GaAlTeS (space group P3m1), biaxially strained by -0.8% in the (0001) plane by rev-vdW-DF2 -> energy relative to the unstrained cell 1.053 meV/atom, mean in-plane stress, positive in tension -0.800 GPa
ZrAgAl (space group P-6m2) by MACE-MPA-0 (machine-learned potential) (remark: without LO-TO splitting) -> highest zone-center phonon 288 cm-1
BaMgTe2 (space group Cmcm) by SevenNet-l3i5 (machine-learned potential) -> volume 37.9 Å³/atom
LaSc₂NC₂ (space group P3̄m1) by HISS -> calculated band gap 0.00 eV